DFT results

RPBE+D3 predicts that zinc-blende AlP in F-43m has a static dielectric constant of 10.2. In experiments on it, the static permittivity is 9.8 (zincblende, 298 K). DFT-PBEsol predicts that GeSi5N8 in F-43m has a static dielectric constant of 12.5.